Calculated properties

interface between Nb(110) and In2O3(110) (bixbyite structure)
functional: r²SCAN+rVV10
film–substrate separation: 1.30 Å

interface between TiAl(101) and TiO2-terminated SrTiO3(001) (cubic perovskite structure)
functional: r²SCAN+rVV10
film–substrate separation: 1.40 Å